Simulation summary

We ran PBEsol on randomly placed Ta atoms on Al sites in NiAl (nickel monoaluminide) (Pm-3m, cubic) (6.1 per 100 lattice sites, i.e. 12% of the Al sublattice, ferromagnetic initialization) and found that its minimum Ta–Ta nearest-neighbor distance is 2.77 Å, its minimum Ta–Al nearest-neighbor distance is 2.84 Å, its minimum Ta–Ni nearest-neighbor distance is 2.47 Å, its minimum Al–Al nearest-neighbor distance is 2.78 Å, its minimum Al–Ni nearest-neighbor distance is 2.40 Å and its minimum Ni–Ni nearest-neighbor distance is 2.68 Å.